Task: estimate the DD-r2SCAN result for a N interstitial (N_i) in GaN (spin state with total moment 1 μB for defect charge 0 and 0 μB for defect charge -1) (remark: such values missed their lab check).
Answer: vertical emission energy if radiative (electron capture at charge 0) 0.09 eV, vertical photoionization energy (electron release from charge -1) 1.57 eV, vertical emission energy if radiative (hole capture at charge -1) 2.12 eV and vertical photoionization energy (hole release from charge 0) 3.60 eV

Q: What does DFT-r2SCAN give for Ga on Si's site next to a vacancy of Si in zinc-blende SiGe (F-43m) (an ordered alloy, net spin 0 μB at charge -1 and 1 μB at charge -2) (remark: the same atoms are lower as another defect; the spin is unsure; the pair isn't bound at some charges; such energies were too low in their lab check)?
A: The vertical emission energy if radiative (electron capture at charge -1) is 0.19 eV, the vertical photoionization energy (electron release from charge -2) is 0.32 eV, the vertical emission energy if radiative (hole capture at charge -2) is 0.46 eV and the vertical photoionization energy (hole release from charge -1) is 0.58 eV.

Task: estimate the DFT-r2SCAN result for a substitutional Os impurity at the Si site (OsSi) in 4H-SiC (P6_3mc) (k configuration on the Si sublattice, M(q = +2) = 2 μ_B, M(q = +1) = 1 μ_B) (remark: such energies were too low in their lab check).
Answer: vertical emission energy if radiative (electron capture at charge +2) 2.24 eV and vertical photoionization energy (hole release from charge +2) 0.37 eV

Q: What does DFT-r2SCAN give for interstitial Ag in monoclinic HfO2 (P21/c) (net spin 0 μB at charge +1 and 1 μB at charge 0) (remark: one charge is never the lowest (negative U); the host also self-traps holes; such energies were too low in their lab check)?
A: The vertical emission energy if radiative (hole capture at charge 0) is 3.14 eV.

Q: What does HISS give for substitutional Cl (ClSi) in Si (spin state with total moment 0 μB for defect charge +1 and 1 μB for defect charge 0) (remark: the spin is unsure; may be a broken-symmetry spin state; such values missed their lab check)?
A: The vertical emission energy if radiative (electron capture at charge +1) is 0.30 eV, the vertical photoionization energy (electron release from charge 0) is 0.79 eV, the vertical emission energy if radiative (hole capture at charge 0) is 0.63 eV and the vertical photoionization energy (hole release from charge +1) is 1.13 eV.

Task: estimate the DFT-HSE06 result for a substitutional P impurity at the N site (PN) in β-Si3N4 (P6_3/m) (at the N site with 3 Si neighbors (average distance 1.74 Å), spin moment 1 μB in the -1 charge state and 0 μB in the -2 charge state, with the -1 charge state in a metastable structure) (remark: one charge is never the lowest (negative U); such energies were too low in their lab check).
Answer: vertical emission energy if radiative (electron capture at charge -1) 1.03 eV, vertical photoionization energy (electron release from charge -2) 3.03 eV, vertical emission energy if radiative (hole capture at charge -2) 2.73 eV and vertical photoionization energy (hole release from charge -1) 4.74 eV

Task: estimate the DD-r2SCAN result for a substitutional Ge impurity at the Zr site (GeZr) in monoclinic ZrO2 (spin state with total moment 0 μB for defect charge 0 and 1 μB for defect charge -1) (remark: one charge is never the lowest (negative U); the host also self-traps holes; such values missed their lab check).
Answer: vertical emission energy if radiative (hole capture at charge -1) 2.31 eV

Task: estimate the DFT-HSE06 result for substitutional Os (OsC) in cubic diamond (C) (spin state with total moment 1 μB for defect charge +1 and 0 μB for defect charge 0) (remark: such energies were too low in their lab check).
Answer: vertical emission energy if radiative (electron capture at charge +1) 4.82 eV, vertical photoionization energy (electron release from charge 0) 4.92 eV, vertical emission energy if radiative (hole capture at charge 0) 0.38 eV and vertical photoionization energy (hole release from charge +1) 0.47 eV

Task: estimate the DFT-r2SCAN result for Te on O's site in α-quartz SiO2 (P3221) (net spin 2 μB at charge +2 and 1 μB at charge +1, in a metastable form at charge +2) (remark: such energies were too low in their lab check).
Answer: vertical emission energy if radiative (electron capture at charge +2) 4.01 eV and vertical photoionization energy (hole release from charge +2) 2.59 eV

Q: What does DFT-r2SCAN give for the N-Si pair (NGe–SiGe) in Ge (spin state with total moment 1 μB for defect charge 0 and 0 μB for defect charge -1) (remark: such energies were too low in their lab check)?
A: The vertical emission energy if radiative (electron capture at charge 0) is 0.09 eV and the vertical photoionization energy (hole release from charge 0) is 0.36 eV.

Q: What does DFT-HSE06 give for a substitutional Fe impurity at the Al site (FeAl) in α-Al2O3 (R-3c) (spin state with total moment 3 μB for defect charge +2 and 2 μB for defect charge +1) (remark: such energies were too low in their lab check)?
A: The vertical emission energy if radiative (electron capture at charge +2) is 6.64 eV and the vertical photoionization energy (hole release from charge +2) is 1.47 eV.

Task: estimate the DFT-r2SCAN result for a vacancy of Ga next to interstitial H in InGaZnO4 (P2/m) (with its cations ordered, net spin 0 μB at charge 0 and 1 μB at charge -1, in a metastable form at charge 0) (remark: one charge is never the lowest (negative U); a lower electronic state was found; such energies were too low in their lab check).
Answer: vertical emission energy if radiative (electron capture at charge 0) 1.37 eV and vertical photoionization energy (hole release from charge 0) 0.42 eV

Task: estimate the DFT-HSE06 result for a substitutional Co impurity at the B site (CoB) in cubic BAs (F-43m) (spin state with total moment 2 μB for defect charge 0 and 3 μB for defect charge -1) (remark: such energies were too low in their lab check).
Answer: vertical emission energy if radiative (electron capture at charge 0) 1.40 eV, vertical photoionization energy (electron release from charge -1) 1.56 eV, vertical emission energy if radiative (hole capture at charge -1) 0.27 eV and vertical photoionization energy (hole release from charge 0) 0.43 eV